First-principles data

HSE06 run on tetragonal Mg2RhAu (No. 123), (1 1 0) surface plane, 9.1 Å film finished: theoretical band-gap energy = 0.0 eV
PBEsol run on Pd4Cu3In2 (C2/m) finished: speed of sound (shear waves, polycrystal) = 1.975 km/s, elastic-constant Debye temperature TD = 271.3 K
r2SCAN+D3(BJ) run on trigonal ZrCl (zirconium(I) chloride) (No. 164), 2D sheet, 2 layers finished: mean nearest-neighbor separation = 2.632 Å, thickness d from the bottommost to the topmost atom = 15.27 Å, average layer-to-layer distance = 9.172 Å
LDA run on rock-salt gallium monoarsenide finished: DOS within ~0.4 eV of EF = 0.478 states/eV per atom
r2SCAN run on CaNiO3 (R-3c), (11-20) surface, 10.6 Å film finished: mean nearest-neighbor separation = 1.916 Å, slab thickness between the outermost nuclei = 9.883 Å, shortest nearest-neighbor distance = 1.751 Å
r2SCAN run on cubic PdAgZn2 (No. 225) finished: DOS within ~0.4 eV of EF = 0.295 states/eV per atom
MACE-MPA-0 (machine-learned potential) run on tetragonal BeHg3Te4 (No. 121) finished: formation energy per atom = -0.2 eV/atom
r2SCAN+D3(BJ) run on cubic Ag3VTe4 (No. 215), Cd replacing Ag, 1 in 12 finished: net spin magnetic moment per cell = 1 μ_B, largest atomic spin magnetic moment = 1.085 μ_B
r2SCAN run on Ti2AgCuAl2 (Amm2) finished: DOS within ~0.4 eV of EF = 0.510 states/eV per atom, spin polarization near EF = -1.49 %, largest atomic spin magnetic moment = 1.258 μ_B
r2SCAN50 run on triclinic Cd5HgS4Te2 (No. 1) (remark: doubtful) finished: theoretical largest energy gap near the Fermi level = 2.959 eV, theoretical energy of the lowest unoccupied state relative to the highest occupied state = 2.959 eV
r2SCAN run on rhombohedral Sc4C2F (No. 166) finished: volume per atom = 15 Å^3/atom
PBEsol run on ScMnFe2C (P4/mmm), neutral C vacancy, 40-atom cell, from the pure elements finished: formation energy = 2.2 eV